Calculated properties

r²SCAN+rVV10 run on FeIn2Te3Se in P1 finished: net moment = 0.00 μB/atom